Crystal & Symmetry & Theory & Formation energy [eV per atom] \\
\hline
Hg3ZnSe3Te & R3m, No. 160 & r²SCAN & -0.36 \\
Mo2AsP & Pmn2_1, No. 31 & r²SCAN+SOC & -0.44 \\